Calculated properties

When a P dopant on an O site (site 3 of 5) in monoclinic scandium sesquioxide (1 out of 27) is calculated with HSE06 (remark: doubtful: the result may have an error that comes from the set-up or the analysis), the mean dopant–neighbour distance over the 4 closest atoms is 2.462 angstrom.
When Sc6Si2C(111) (No. 225) (5.0 Å thick) is calculated with HSE12s (remark: doubtful: it includes the strain energy of another functional's geometry), the surface energy σ is 1.20 J m-2.
When a Sb dopant on a Se site in Mg3HgSe4 (No. 215) (1 out of 16) is calculated with DD-RSH-CAM (remark: doubtful: the run may have ended in a false, metastable or unconverged electronic or spin state), the computed widest DOS gap near the Fermi level E_F is 1.398 eV and the computed HOMO-LUMO energy gap ΔE_HL is 0.000 eV.
We ran MS-B86bl on YSc2PtGa3Ge2(010) (No. 38) (17.8 Å thick) and found that its average DOS within approximately ±0.2 eV of the Fermi level is 0.343 states/eV per atom.
We ran sX-LDA on a (001) film of InSn2 (about 7 Å thick) (remark: doubtful) and found that its average DOS within approximately ±0.2 eV of the Fermi level is 0.669 states/eV per atom.
When Li6Ac2As3P (Cm) is calculated with PBEsol, the hole effective mass (harmonic mean over directions) is 0.362 m_0, the VRH shear modulus G is 39.59 GPa, the VRH Young's modulus is 94.86 GPa, the largest normal-mode wavenumber at the simulation cell's Brillouin-zone center is 416.7 cm⁻¹, the Li3AcP2–Li3AcAs2 mixing energy (P-3m1 endmembers as reference) is 1.926 meV/atom and the Poisson's ratio ν_H in the Hill approximation is 0.198.
We ran PBEsol on an Ag dopant on a Ge site in chalcopyrite cadmium germanium diarsenide (1 out of 8) and found that its substitution energy is 1.76 eV.
We ran r2SCAN on a neutral Al vacancy (site 2 of 2) in dhcp Al (P63/mmc) (36-atom cell, from the pure elements) and found that its E_f is 0.83 eV.
When Au4Cu2ZrPbTe8 (Amm2) is calculated with HSEsol, the atomic volume is 29.7 Å^3/atom.
When Mg3Ni2In2 (No. 166) is calculated with r2SCAN, the length of lattice vector a is 4.504 angstrom and the unit-cell parameter c is 21.02 angstrom.
We ran Stillinger-Weber (force field) on Zn3STe2(100) (No. 44) (12.4 Å thick) and found that its surface energy σ is 0.81 J m-2.
When the neutral N self-interstitial in HfTa5N6 (No. 164) (periodic cell with 48 atoms) is calculated with PBEsol, the average DOS within approximately ±0.4 eV of the Fermi level is 0.304 states/eV per atom.
When BaPtGe (No. 198) is calculated with optB88-vdW, the average DOS within approximately ±0.4 eV of the Fermi level is 0.306 states/eV per atom.
When CsAgSnCl6 (No. 149) is calculated with MACE-MPA-0 (machine-learned potential), the bulk modulus is 10 GPa.
We ran r2SCAN on La substituting for Ti in γ-TiAl (P4/mmm) (1 in 16) and found that its average DOS within approximately ±0.4 eV of the Fermi level is 0.823 states/eV per atom.
We ran PBEsol on a Fe dopant on a Rh site (site 2 of 2) in SrRh2P2 (No. 154) (1 out of 12) and found that its computed HOMO-LUMO energy gap ΔE_HL is 0.000 eV.